First-principles data

Compound & Space group & Case & Method & Result \\
\hline
InGaPAs & Pmm2, orthorhombic & +0.8% biaxial strain in the (001) plane & HSE06 & calculated min. direct gap 1.094 eV; strain-induced change in total energy 0.998 meV atom⁻¹; mean in-plane stress σ_∥ (positive = tensile) 0.900 GPa \\
GeSi3O8 & Cmmm, orthorhombic & - & DD-PBE0 & calculated min. direct gap 6.975 eV \\
Bi2TeO6 & Aea2, orthorhombic & +1.5% biaxial strain in the (001) plane, other dimensions held & PBEsol & calculated min. direct gap 1.194 eV \\
InGa2Al3N6 (indium gallium aluminum nitride) & P3m1, trigonal & -2.25% biaxial strain in the (0001) plane, other dimensions held & PBE0@PBE & calculated min. direct gap 3.003 eV \\